Calculations on the Pb_Ga defect in monoclinic Ga₂O₃ (charge -1, on the Ga site with 6 O at 1.94 to 2.07 Å, atom: Ga with 6 O at 1.90 to 2.05 Å, 3.1 Å from the defect) with PBEsol ΔSCF on r2SCAN geometries (remark: such values missed their lab check, which had only other elements) yield a ΔEB(Ga 2p) relative to the same site in the perfect lattice of -0.44 eV and a Ga 2p core-level shift with respect to the site-averaged pristine bulk value of -0.51 eV.